Computed values

r2SCAN+rVV10 on rev-vdW-DF2 geometries run on bare Cu(100), ordered monolayer of the carboxylic acid C7H5F9O2 (R-COOH → RCOO* + ½ H2, R = 1H,1H,2H,2H-perfluorohexyl) (remark: not checked against measurements; a small difference, which magnifies errors) finished: reaction energy ΔEr per molecule inserted into the monolayer (from 2.25 to 2.63 molecules/nm², negative if downhill) = -1.5 eV, reaction energy ΔEr per molecule inserted into the monolayer (from 2.63 to 3.16 molecules/nm², negative if downhill) = -1.7 eV
r²SCAN run on amorphous gallium zinc oxide with an atomic Ga:Zn ratio of 5:1, O atom (neighbours Ga at 1.84 Å (which has 3 O), Ga at 1.87 Å (4 O), Ga at 1.94 Å (5 O); 2.93 Å from the defect) at an O vacancy with one H 2.5 Å away (charge 0; as H on metal; the missing O was bonded to 2 Ga and 1 Zn; the metals nearest to the vacant site are Ga at 1.7 Å, Ga at 1.8 Å, Zn at 2.4 Å, Ga at 2.9 Å and Ga at 3.1 Å) (remark: a learned potential made the glass; this form is never the stable one in HSE06) finished: site-projected s spin magnetisation (PAW sphere) = 0.005 electrons, spin-up minus spin-down p occupancy of the atom's PAW sphere = 0.057 electrons